[r²SCAN+rVV10] Ca-doped polar orthorhombic Hf₀.₅Zr₀.₅O₂ (Pca2₁) with Ca on 3.12% of cation sites and charge-compensating vacancies on 1.56% of O sites, ε = +2% (biaxial), (111) film, Zr₁₆Hf₁₅CaO₆₃ SQS supercell, uniform P reversal along the tetragonal-mediated path (remark: not checked against measurements; the tetragonal structure is no minimum here, so the path may pass by others): ΔEsw (switching barrier) = 31.4 meV per formula unit, energy of the switched state relative to the initial state, with the dopant sites unchanged = 9.0 meV per formula unit, ferroelectric polarization Ps along c, half of the total reversal 2P_s = 43.2 μC/cm², out-of-plane Ps = 24.5 μC/cm²
[r²SCAN] wurtzite ZnO containing 25 at.% strontium relative to total cations, unstressed, one Zn₃₆Sr₁₂O₄₈ SQS, +P to −P along the lowest unconstrained path located, 48 f.u. switched (remark: not checked against measurements): ΔEsw (switching barrier) = 32.7 meV per formula unit
[r²SCAN+rVV10] wurtzite GaN with Lu on 16.7% of the cation sites, (0001) film at +1% biaxial strain, one quasi-random Ga40Lu8N48 cell, uniform polarization reversal through the layered hexagonal structure (remark: not checked against measurements): ΔEsw (switching barrier) = 405.5 meV per formula unit, energy of the switched state relative to the initial state, with the dopant sites unchanged = 1.1 meV per formula unit, ferroelectric polarization Ps along c, half of the total reversal 2P_s = 118.7 μC/cm²
[r²SCAN+rVV10] polar orthorhombic (Pca21) ZrO2 with Zn on 6.25% of the cation sites and compensating vacancies on 3.12% of the O sites, stress-free, one quasi-random Zr30Zn2O62 cell, uniform polarization reversal with oxygen crossing the cation planes, through Pbcm (remark: not checked against measurements; includes an atom's hop to another site): ΔEsw (switching barrier) = 131.7 meV per formula unit, energy of the switched state relative to the initial state, with the dopant sites unchanged = 24.3 meV per formula unit, ferroelectric polarization Ps along c, half of the total reversal 2P_s = 72.0 μC/cm²
[HSE06 on r²SCAN+rVV10 geometries] polar o-ZrO₂ with 6.25% of the cations replaced by Si, (111) epitaxial film, +1% biaxial strain, alloy modeled by one Zr₃₀Si₂O₆₄ SQS, polarization reversal of 32 formula units along the lowest path found without constraints (remark: not checked against measurements; the polar phase is strongly distorted; the path passes a structure below both polar states): ΔEsw (switching barrier) = 5.7 meV per formula unit
[r²SCAN] Sc-doped polar orthorhombic Hf₀.₅Zr₀.₅O₂ (Pca2₁) with Sc on 6.25% of cation sites and charge-compensating vacancies on 1.56% of O sites, (001)-oriented film at +1% epitaxial strain, biaxial, one Hf₁₅Zr₁₅Sc₂O₆₃ special quasirandom structure, uniform switching through the Pbcm phase, oxygen ions passing through the cation planes (remark: not checked against measurements): ΔEsw (switching barrier) = 165.8 meV per formula unit, energy of the switched state relative to the initial state, with the dopant sites unchanged = 2.7 meV per formula unit, ferroelectric polarization Ps along c, half of the total reversal 2P_s = 69.2 μC/cm²
[GGA-PBEsol] wurtzite AlN with Lu on 8.33% of the cation sites, (0001) film at -2% biaxial strain, one quasi-random Al44Lu4N48 cell, lowest unconstrained path found for polarization reversal in 48 formula units (remark: not checked against measurements): ΔEsw (switching barrier) = 82.5 meV per formula unit
[r²SCAN+rVV10] polar orthorhombic (Pca21) ZrO2 with Y on 6.25% of the cation sites and compensating vacancies on 1.56% of the O sites, (001) film at +1% biaxial strain, one quasi-random Zr30Y2O63 cell, uniform polarization reversal with oxygen crossing the cation planes, through Pbcm (remark: not checked against measurements): ΔEsw (switching barrier) = 137.5 meV per formula unit, energy of the switched state relative to the initial state, with the dopant sites unchanged = 2.8 meV per formula unit, ferroelectric polarization Ps along c, half of the total reversal 2P_s = 67.6 μC/cm²
[r²SCAN] charge-compensated La/Ga co-doped polar orthorhombic ZrO₂ (Pca2_1) with La on 3.12% and Ga on 3.12% of cation sites and vacancies on 1.56% of O sites, no applied stress, Zr₃₀LaGaO₆₃ quasirandom supercell (one configuration), homogeneous reversal via polar-spacer layer interchange (remark: not checked against measurements): ΔEsw (switching barrier) = 29.4 meV per formula unit, energy of the switched state relative to the initial state, with the dopant sites unchanged = 14.7 meV per formula unit, ferroelectric polarization Ps along c, half of the total reversal 2P_s = 45.2 μC/cm²
[r²SCAN] polar o-ZrO₂ with 6.25% of the cations replaced by Ge, ε = -1% (biaxial), (111) film, Zr₃₀Ge₂O₆₄ SQS supercell, uniform P reversal along the tetragonal-mediated path (remark: not checked against measurements): ΔEsw (switching barrier) = 12.3 meV per formula unit, energy of the switched state relative to the initial state, with the dopant sites unchanged = 4.8 meV per formula unit, ferroelectric polarization Ps along c, half of the total reversal 2P_s = 42.4 μC/cm²
[r²SCAN+rVV10] wurtzite AlN alloyed with Y at 16.7% of cation sites, with Y filling contiguous (0001) planes in turn, zero stress, Al₄₀Y₈N₄₈ supercell, homogeneous polarization switching via the layered hexagonal phase (remark: not checked against measurements): ΔEsw (switching barrier) = 238.6 meV per formula unit, energy of the switched state relative to the initial state, with the dopant sites unchanged = -0.1 meV per formula unit
[HSE06 on r²SCAN+rVV10 geometries] polar orthorhombic HfO₂ doped with 12.5% Ce (cation-site basis), dopant-ordered by filling adjacent cation planes perpendicular to the Pca2_1 c axis in turn, mechanically free, Hf₂₈Ce₄O₆₄ cell, lowest of the unconstrained pathways found for reversing the polarization of 32 formula units (remark: not checked against measurements): ΔEsw (switching barrier) = 46.4 meV per formula unit
[r²SCAN+rVV10] polar o-Hf₀.₅Zr₀.₅O₂ with 9.38% of the cations replaced by Ti, no applied stress, Zr₁₅Hf₁₄Ti₃O₆₄ quasirandom supercell (one configuration), homogeneous reversal via polar-spacer layer interchange (remark: not checked against measurements; another path to the same state is lower): ΔEsw (switching barrier) = 63.2 meV per formula unit
[r²SCAN+rVV10] polar orthorhombic (Pca21) ZrO2 with Sc on 6.25% of the cation sites and compensating vacancies on 1.56% of the O sites, (001) film at +1% biaxial strain, one quasi-random Zr30Sc2O63 cell, uniform polarization reversal with oxygen crossing the cation planes, through Pbcm (remark: not checked against measurements): ΔEsw (switching barrier) = 136.7 meV per formula unit, energy of the switched state relative to the initial state, with the dopant sites unchanged = 1.6 meV per formula unit, ferroelectric polarization Ps along c, half of the total reversal 2P_s = 67.5 μC/cm²
[DFT-LDA] wurtzite AlN with Si on 12.5% of the cation sites and compensating vacancies on 4.17% of the cation sites, stress-free, one quasi-random Al40Si6N48 cell, lowest unconstrained path found for polarization reversal in 48 formula units (remark: not checked against measurements): ΔEsw (switching barrier) = 83.0 meV per formula unit
[GGA-PBEsol] hexagonal wurtzite GaN having Ca on 6.25% of its cation sites and compensating vacancies on 2.08% of its N sites, unstressed, one Ga₄₅Ca₃N₄₇ SQS, +P to −P along the lowest unconstrained path located, 48 f.u. switched (remark: not checked against measurements): ΔEsw (switching barrier) = 96.9 meV per formula unit
[r²SCAN] Ca-doped polar orthorhombic ZrO₂ (Pca2₁) with Ca on 3.12% of cation sites and charge-compensating vacancies on 1.56% of O sites, (111) layer under equibiaxial strain of -2%, one Zr₃₁CaO₆₃ special quasi-random cell, domain-wall-free switching with interchange of spacer and polar sublayers (remark: not checked against measurements): ΔEsw (switching barrier) = 35.1 meV per formula unit, energy of the switched state relative to the initial state, with the dopant sites unchanged = 26.4 meV per formula unit, ferroelectric polarization Ps along c, half of the total reversal 2P_s = 49.3 μC/cm²
[DFT-LDA] wurtzite AlN containing 33.3 at.% scandium relative to total cations, zero stress, one Al₃₂Sc₁₆N₄₈ SQS supercell, coherent switching path through the planar layered-hexagonal structure (remark: not checked against measurements): ΔEsw (switching barrier) = 46.0 meV per formula unit, energy of the switched state relative to the initial state, with the dopant sites unchanged = 1.3 meV per formula unit
[r²SCAN] Pca2₁ ZrO₂ with 12.5% Y on cation sites and compensating vacancies on 3.12% of O sites, dopants filling adjacent cation planes perpendicular to the b axis in turn, tetragonal-phase-mediated homogeneous ferroelectric switching, Zr₂₈Y₄O₆₂ supercell, zero external stress (remark: not checked against measurements; the polar phase is strongly distorted; includes an atom's hop to another site): ΔEsw (switching barrier) = 12.6 meV per formula unit, energy of the switched state relative to the initial state, with the dopant sites unchanged = 0.0 meV per formula unit
[r²SCAN+rVV10] wurtzite Al₀.₈₃Sc₀.₁₇N containing 8.33 at.% lutetium relative to total cations, zero stress, one Al₃₆Sc₈Lu₄N₄₈ SQS supercell, coherent switching path through the planar layered-hexagonal structure (remark: not checked against measurements): ΔEsw (switching barrier) = 139.3 meV per formula unit, energy of the switched state relative to the initial state, with the dopant sites unchanged = 3.9 meV per formula unit, ferroelectric polarization Ps along c, half of the total reversal 2P_s = 116.0 μC/cm²
[DFT-LDA] La-doped polar orthorhombic Hf₀.₅Zr₀.₅O₂ (Pca2₁) with La on 6.25% of cation sites and charge-compensating vacancies on 1.56% of O sites, no applied stress, one quasirandom Hf₁₅Zr₁₅La₂O₆₃ supercell, single-domain homogeneous reversal by way of the T phase (P4_2/nmc) (remark: not checked against measurements; the tetragonal structure is distorted): ΔEsw (switching barrier) = 50.6 meV per formula unit, energy of the switched state relative to the initial state, with the dopant sites unchanged = 39.7 meV per formula unit, ferroelectric polarization Ps along c, half of the total reversal 2P_s = 49.2 μC/cm²
[GGA-PBEsol] Al-doped polar orthorhombic HfO₂ (Pca2₁) with Al on 6.25% of cation sites and charge-compensating vacancies on 1.56% of O sites, ε = -2% (biaxial), (111) film, Hf₃₀Al₂O₆₃ SQS supercell, uniform P reversal along the tetragonal-mediated path (remark: not checked against measurements; the polar phase is strongly distorted; the tetragonal structure is distorted): ΔEsw (switching barrier) = 37.1 meV per formula unit, energy of the switched state relative to the initial state, with the dopant sites unchanged = 31.9 meV per formula unit, ferroelectric polarization Ps along c, half of the total reversal 2P_s = 40.9 μC/cm²
[r²SCAN+rVV10] Ca-doped polar orthorhombic ZrO₂ (Pca2₁) with Ca on 3.12% of cation sites and charge-compensating vacancies on 1.56% of O sites, unstressed, one Zr₃₁CaO₆₃ SQS, +P to −P along the lowest unconstrained path located, 32 f.u. switched (remark: not checked against measurements): ΔEsw (switching barrier) = 26.0 meV per formula unit
[r²SCAN+rVV10] O-deficient orthorhombic Pca2_1 Hf₀.₅Zr₀.₅O₂ with uncompensated vacancies on 1.56% of the O sites, (001) layer under equibiaxial strain of -2%, one Hf₁₆Zr₁₆O₆₃ special quasi-random cell, domain-wall-free switching with interchange of spacer and polar sublayers (remark: not checked against measurements): ΔEsw (switching barrier) = 63.1 meV per formula unit, energy of the switched state relative to the initial state, with the dopant sites unchanged = 6.3 meV per formula unit, ferroelectric polarization Ps along c, half of the total reversal 2P_s = 60.5 μC/cm²